{"formula": "Ba7Sr6Hg(O2)14", "sg": "P-1, #2", "xc": "r²SCAN", "theoretical bandgap [eV]": 2.06}
{"formula": "ZnScZr2N2", "sg": "P63/mmc, #194", "xc": "r²SCAN", "volumetric mass density [g/cm3]": 6.07, "energy above the convex hull of competing phases [meV per atom]": 133, "cohesion energy [eV atom⁻¹]": 5.81, "D(EF) [per eV per atom]": 0.41}